{"formula": "PbHfS₃", "sg": "Pm-3m, No. 221", "xc": "DFT-HSE06", "electron effective mass [electron masses]": 0.25}
{"formula": "Rh4Cu2In2BC", "sg": "I4/mmm", "xc": "DFT-PBEsol", "density of states within about 0.2 eV of the Fermi level [states/eV per atom]": 0.333}
{"formula": "Cu₂ZnSiTe₃S", "sg": "Pc, No. 7", "xc": "DFT-PBEsol", "volume [Å³ per atom]": 23.7}
{"formula": "HfMo5", "sg": "Cmmm", "xc": "DFT-PBEsol", "bulk modulus [GPa]": 242}
{"formula": "Co₄CuSn₅", "sg": "P4/mmm, No. 123", "xc": "PBEsol+SOC", "magnetic moment [μB per atom]": 0.22}
{"formula": "Ti₂Pt₃S₄Se₆", "sg": "P3m1, No. 156", "xc": "HSE06+D3(BJ)", "density of states within about 0.4 eV of the Fermi level [states/eV per atom]": 0.176}
{"formula": "CaCu₂Ga", "sg": "R-3m, No. 166", "xc": "r2SCAN+D4", "density of states within about 0.2 eV of the Fermi level [states/eV per atom]": 0.388, "mean Fermi velocity [10⁵ m/s]": 7.674}
{"formula": "Sr₂ZrO₂S₂", "sg": "I4/mmm, No. 139", "xc": "DFT-r2SCAN", "computed band gap [eV]": 2.83}
{"formula": "VMnCoPd", "sg": "Pmmm, No. 47", "xc": "DFT-r2SCAN", "remark": "doubtful", "lowest optical phonon at the zone centre (negative if imaginary) [cm⁻¹]": 158.4}
{"formula": "C18H12N4", "sg": "P-1", "case": "+1.5% biaxial strain in the (001) plane", "xc": "non-SCC DFTB+LJ (tight binding)", "computed band gap [eV]": 2.16}
{"formula": "C₁₆H₂₂Br₆F₂P₂Sn", "sg": "P-1, No. 2", "xc": "rVV10", "formation energy [eV per atom]": -0.35}
{"formula": "AgZnGaS₃", "sg": "Cm, No. 8", "case": "-2% biaxial strain in the (001) plane", "xc": "DFT-HSE06", "lattice constant a [Å]": 12.73, "lattice constant b [Å]": 3.745, "lattice constant c [Å]": 5.784, "density [g/cm³]": 4.531, "mean distance to the nearest neighbour [Å]": 2.311, "shortest distance from Zn to its first shell of neighbours [Å]": 2.296}
{"formula": "Pt3Cu2", "sg": "R-3m", "xc": "EAM (force field)", "lowest optical phonon at the zone centre (negative if imaginary) [cm⁻¹]": 45.73}
{"formula": "Ge4Sn4S2Te5Se", "sg": "P2/m", "xc": "SOGGA", "volume [Å³ per atom]": 25.2}
{"formula": "Zr₃Ga₃Al₂", "sg": "Pmmm, No. 47", "xc": "PET-OMAD-S (machine-learned potential)", "bulk modulus [GPa]": 97}
{"formula": "Hg3Zn5S6Se2", "sg": "P3m1", "case": "-0.8% biaxial strain in the (0001) plane", "xc": "MACE-MPA-0 (machine-learned potential)", "volume [Å³ per atom]": 23.2}